Within MS2, Pd is found to have a spin moment per Pd atom of 0.49 μB.